DFT results

1. Ga6Al2P7As [P3m1], +0.75% equibiaxial strain in (0001): DFT-r2SCAN volume per atom 20.8 A^3/atom
2. VPtTe4 [P2/m], +1.5% equibiaxial strain in (100): PBE+D3(BJ) a-axis length 5.522 angstrom, unit cell dimension b 3.892 angstrom, cell parameter along the c axis 6.940 angstrom, calculated density 8.424 g/cm3, mean nearest-neighbour (NN) spacing 2.701 angstrom, shortest Te nearest-neighbour distance 2.683 angstrom
3. ordered Cd0.5Zn0.5O [P3m1], +1.5% equibiaxial strain in (0001): DFT-PBE (remark: without LO-TO splitting) highest Γ-point phonon frequency 496 cm^-1
4. Ga6PSb5 [Cm]: PET-OMAD-S (machine-learned potential) elastic Debye temperature θ_D 251.0 K
5. ordered Ge0.625Si0.375 [Pmm2], uniaxially strained by +1.5% along [100]: Tersoff (force field) total energy per atom referenced to zero strain 2.204 meV/atom, uniaxial stress σ (positive in tension) 2.178 GPa
6. In2AlP2As [I-4m2]: DFT (LDA) m_h* (harmonic average over directions) 0.153 m0, G_Hill 35.40 GPa, Hill-averaged Young's modulus 91.31 GPa, elastic constant C11 128.7 GPa, elastic constant C12 33.84 GPa
7. YScGaN3 [P3m1]: DFT (LDA) electron band mass 0.34 m0
8. ordered Hf0.5Ti0.5O2 [I-4m2], -2.4% equibiaxial strain in (001): DFT-r2SCAN m_h* (harmonic average over directions) 3.350 m0
9. CdPbAs2 [P-4m2], under 8 GPa: DFT (LDA) DOS near E_F (about ±0.2 eV) 0.127 states/eV per atom
10. rock-salt BaTe: DFT-PBE G_Hill 16.60 GPa, Hill-averaged Young's modulus 41.68 GPa, elastic constant C11 66.82 GPa, elastic constant C12 9.16 GPa, elastic constant C44 11.28 GPa
11. Sc4GaAl3N8 [Pm]: PET-OMAD-S (machine-learned potential) volume per atom 10.0 A^3/atom
12. ScGe2SbSe5 [P3m1]: GW (G0W0@PBE) calculated E_g 0.90 eV
13. WC-type VC, +2% equibiaxial strain in (0001), other strain components zero: WC lowest q = 0 optical phonon frequency ν_opt (minus sign if imaginary) 480.5 cm^-1
14. NiAs-type CrTe [P63/mmc], applied [11-20]–[0001] shear of +2.25%: DFT-r2SCAN DOS near E_F (about ±0.2 eV) 0.354 states/eV per atom, average band velocity magnitude at E_F 4.165 10⁵ m/s, degree of spin polarisation around E_F 95.78 %, largest local spin magnetic moment μ_spin 3.841 μ_B [measured: unstrained CrTe (NiAs type, P63/mmc): ordered moment 2.45 μB (for Cr)]
15. SrIn2P2 [P63/mmc]: RPBE heat of formation -0.64 eV/atom
16. Sc4Ni3O6F6 [I-43m]: PBE+U heat of formation -2.89 eV/atom
17. CoPd3B2 [Fmm2], at the lattice parameters of CoNi3B2: optB86b-vdW DOS near E_F (about ±0.2 eV) 0.551 states/eV per atom, largest local spin magnetic moment μ_spin 0.000 μ_B
18. ordered WS0.75Se1.25 [Pm]: GW (G0W0@PBE) calculated E_g 1.13 eV
19. YSc2InN4 [P2/m]: WC+SOC calculated direct gap E_g,dir 0.761 eV
20. IrPtNi6Si8 [Pm], +2.4% equibiaxial strain in (001), other strain components zero: DFT-PBEsol mean nearest-neighbour (NN) spacing 2.322 angstrom, shortest Pt nearest-neighbour distance 2.385 angstrom, longest Pt bond length in the first coordination shell 2.808 angstrom
21. SnPbZrTiO6 [Imm2], -2.4% equibiaxial strain in (001): PET-OMAD-S (machine-learned potential) volume per atom 13.4 A^3/atom
22. TiPtSi2 [Pm], uniaxially strained by +3% along [100], zero transverse strain: DFT-PBE DOS near E_F (about ±0.4 eV) 0.621 states/eV per atom
23. PbSiGe2 [P-4m2], at the lattice parameters of SnSiGe2: SCAN (remark: doubtful) DOS near E_F (about ±0.2 eV) 0.065 states/eV per atom
24. 2H-SnS2 [P-3m1], +0.5% equibiaxial strain in (0001): MACE-MPA-0+D3(BJ) (machine-learned potential) total energy per atom referenced to zero strain 0.620 meV/atom, average in-plane normal stress (+ tensile, − compressive) 0.885 GPa
25. Cr6Co7Ga16 [Fm-3m]: DFT-PBE volume per atom 13.8 A^3/atom
26. ordered CdSe0.75Te0.25 [P3m1]: DFT-PBEsol heat of formation -0.50 eV/atom
27. HfSi5N8 [Pm]: HSE06@PBE calculated E_g 4.44 eV
28. GaAl2N3 [P3m1], +2% biaxial strain in the (0001) plane: DFT-PBE total energy per atom referenced to zero strain 11.84 meV/atom, average in-plane normal stress (+ tensile, − compressive) 8.445 GPa
29. cubic NbC: DFT-r2SCAN heat of formation -0.70 eV/atom [measured: formation enthalpy -33.2 kcal/mol, or -0.72 eV/atom (298 K)]
30. Na2Al2SSe3 [P3m1]: DFT-HSE06 calculated direct gap E_g,dir 0.705 eV
31. B4P3N [P-43m]: DFT (LDA) electron band mass 0.43 m0
32. Mo2GaC MAX phase [P63/mmc], +1.2% equibiaxial strain in (0001): DFT-r2SCAN DOS near E_F (about ±0.2 eV) 0.542 states/eV per atom